formula	space group	system	functional	remark	result
tetragonal Rb4NaInLi2Te4	I-42m	-	WC	-	formation energy -0.95 eV per atom
tetragonal V-Ru-Co-Cd compound VRuCoCd	P4mm	-	PBEsol	without LO-TO splitting	highest zone-center phonon 274 cm⁻¹
triclinic C14H12Cl6Si2	P-1	at 0.5 GPa	DD-PBE0	-	computed smallest direct gap 6.682 eV
hexagonal zirconium chromium arsenide Zr6CrAs2	P-62m	-	r2SCAN	-	lattice constant a 7.478 Å; lattice constant c 3.648 Å; density 7.042 g/cm³; mean distance to the nearest neighbour 2.757 Å; shortest distance from Cr to its first shell of neighbours 2.595 Å; longest distance from Cr to its first shell of neighbours 2.595 Å
trigonal NbPtSe2Te2	P-3m1	-	v2-sregTM	-	computed band gap 0.00 eV
Eu3SnZnTe5	R3m	at 2 GPa	HSE06	-	magnetic moment 2.10 μB per atom
trigonal W2VSe4Te2	P3m1	-3% biaxial strain in the (0001) plane	rVV10	-	density of states within about 0.2 eV of the Fermi level 0.293 states/eV per atom; spin polarisation near the Fermi level -24.64 %; largest spin moment on one atom 0.702 μB; mean in-plane stress, positive in tension -4.549 GPa
orthorhombic Ni-Cu-Ga compound Ni3Cu2Ga	Cmmm	-	MS0	-	computed band gap 0.00 eV
In4NAsBi2	P3m1	-	r2SCAN	-	volume 29.5 Å³ per atom
tetragonal tantalum oxide TaO2	I4_1/a	+4.5% shear strain between [110] and [001]	MACE-MPA-0 (machine-learned potential)	-	lowest optical phonon at the zone centre (negative if imaginary) 53.37 cm⁻¹
monoclinic W2SSe3	Cm	-	GFN1-xTB (tight binding)	-	energy relative to the Imm2 order 2.002 meV/atom
Fe2Pd8Pt	C2/m	-	TM	-	density of states within about 0.4 eV of the Fermi level 0.911 states/eV per atom; spin polarisation near the Fermi level -30.25 %; largest spin moment on one atom 3.304 μB